Compound	System	Theory	Remark	Distance from Co to its nearest atom [Å]
interstitial Co atom in organosilicate glass (SiCOH) with 25% CH2 bridges	total cell charge 0, mean over cells of the lowest-energy site	r2SCAN	this method missed its lab check; the glass is a bond-switching model	1.57
Co_i in amorphous Y2Si2O7	total cell charge 0, mean over cells of the lowest-energy site	r2SCAN	this method missed its lab check; a learned potential made the glass	1.88